{"compound": "SrSi₂", "space_group": "P3̄m1", "method": "PBE", "remark": "without LO-TO splitting", "ω_max(Γ) [cm-1]": 402}
{"compound": "CrZrCN", "space_group": "R3m", "method": "LDA", "remark": "not the ground state", "computed bandgap [eV]": 0.00}
{"compound": "NiZr2O5", "space_group": "Cmcm", "method": "PBE+U", "a [Å]": 4.036, "unit-cell edge length b [Å]": 10.34, "c-axis length [Å]": 10.47}
{"compound": "Pd2Na", "space_group": "P63/mmc", "system": "-2.4% biaxial strain in the (0001) plane", "method": "PBE", "volume per atom [Å³ per atom]": 17.7}
{"compound": "LaAgPb₅", "space_group": "P4/mmm", "method": "PBEsol", "volume per atom [Å³ per atom]": 28.7}
{"compound": "KLaRu2O6", "space_group": "P4/mmm", "method": "PBE", "a [Å]": 4.005, "c-axis length [Å]": 7.733, "calculated density [g/cm³]": 6.375, "nearest-neighbor distance averaged over all atoms [Å]": 2.118}
{"compound": "Zr₂Ti₄NbN₇", "space_group": "R3̄m", "system": "+1.5% biaxial strain in (0001), no Poisson relaxation", "method": "PBE", "near-Fermi-level density of states (DOS, window half-width ≈ 0.4 eV) [states/eV per atom]": 0.425, "strain energy [meV atom⁻¹]": 8.451, "avg. in-plane stress (+ = tension) [GPa]": 8.559}
{"compound": "Li₄TaBiNb₂O₁₂", "space_group": "R3", "system": "+3% strain applied along the [0001] axis", "method": "PBEsol", "remark": "doubtful", "mh* (harmonic average over directions) [m_0]": 1.982}